With r²SCAN, we obtain for Ca3AlGa2Si2TaO14 (space group C2) a formation enthalpy of -3.04 eV/atom.
With HSE, we obtain for SnGe4O9 (space group C2) a formation enthalpy of -1.59 eV/atom.
With r²SCAN, we obtain for Sn2Ge3 (space group Imm2) a formation enthalpy of 0.06 eV/atom.
With GGA-PBEsol, we obtain for TiMo5Pt2 (space group P-4m2) a formation enthalpy of -0.25 eV/atom.
Calculations on RbSnSe2F (space group P21/m) with PET-MAD-S 1.6 (machine-learned potential) yield a formation enthalpy of -1.46 eV/atom.
Calculations on Rh3CuAl4 (space group P4/mmm) with MS1 (remark: doubtful: it includes the strain energy of another functional's geometry) yield a formation enthalpy of -0.99 eV/atom.
Calculations on Ba3BeN2O (space group P4/mmm) with AM05 (remark: doubtful: it includes the strain energy of another functional's geometry) yield a formation enthalpy of -1.16 eV/atom.
Calculations on MgAg2Zn (space group P4/mmm) with GGA-PBEsol yield a formation enthalpy of -0.15 eV/atom.
With PET-OMAD-S (machine-learned potential), we obtain for Hf2ZrSe3Te3 (space group P31m) (remark: doubtful: it includes the strain energy of another functional's geometry) a formation enthalpy of -1.08 eV/atom.
Calculations on MgCdTeS (space group Pm) with TM yield a formation enthalpy of -0.72 eV/atom.
With PET-OMAD-S (machine-learned potential), we obtain for WTiSiGe3 (space group Cm) a formation enthalpy of -0.27 eV/atom.
With DFT-LDA, we obtain for RuCuAl2 (space group Fm-3m) a formation enthalpy of -0.44 eV/atom.
Calculations on InGa3Sb4 (space group P-43m) with GGA-PBEsol yield a formation enthalpy of -0.09 eV/atom.
With vdW-DF-cx, we obtain for PbLaKSeTe2 (space group Cmcm) (remark: doubtful: it includes the strain energy of another functional's geometry) a formation enthalpy of -1.03 eV/atom.
With GGA-PBEsol, we obtain for Ca8N2Sb2TeSe (space group Amm2) a formation enthalpy of -1.32 eV/atom.
Calculations on AlGa3P2Sb2 (space group Pm) with GGA-PBEsol yield a formation enthalpy of -0.23 eV/atom.
With r²SCAN+SOC, we obtain for LaIn2HgSi (space group I4mm) a formation enthalpy of -0.35 eV/atom.
With DFT-LDA, we obtain for Co4CdInGe4 (space group C2/m) (remark: doubtful: it includes the strain energy of another functional's geometry) a formation enthalpy of -0.11 eV/atom.
Calculations on AuS2Br (space group C2221) with GGA-PBEsol (remark: doubtful: it includes the strain energy of another functional's geometry) yield a formation enthalpy of -0.13 eV/atom.
Calculations on CaHfV2O8 (space group I-4m2) with r²SCAN+D3(BJ) yield a formation enthalpy of -3.08 eV/atom.
With PBEsol+D3, we obtain for CaCuAs (space group P63/mmc) a formation enthalpy of -0.83 eV/atom.
Calculations on LiCaZnF6 (space group P312) with HSE yield a formation enthalpy of -2.69 eV/atom.
With r²SCAN+SOC, we obtain for NbZn (space group P4/mmm) a formation enthalpy of -0.12 eV/atom.
Calculations on ScIn3Se4Te2 (space group Cm) with r²SCAN+D3(BJ) yield a formation enthalpy of -0.86 eV/atom.
With HSE06+D3(BJ), we obtain for TaPt2S3Se3 (space group P3m1) a formation enthalpy of -0.65 eV/atom.
With GGA-PBEsol, we obtain for InScAl6N8 (space group P3m1) a formation enthalpy of -1.24 eV/atom.
Calculations on Ag2GaBSe4 (space group I-4) with DFT-LDA yield a formation enthalpy of -0.23 eV/atom.
Calculations on As2Te2Se (space group P21/m) with HSE (remark: doubtful: it includes the strain energy of another functional's geometry) yield a formation enthalpy of 0.05 eV/atom.
Calculations on LaCuO3 (space group R-3c) with vdW-DF yield a formation enthalpy of -2.16 eV/atom.
With HSE, we obtain for LiNiBr4 (space group I-4) a formation enthalpy of -0.91 eV/atom.
Calculations on TiSn3C4 (space group R3m) with PET-OMat-S (machine-learned potential) yield a formation enthalpy of 0.55 eV/atom.
Calculations on MgLaCuGa (space group F-43m) with MS-B86bl yield a formation enthalpy of -0.34 eV/atom.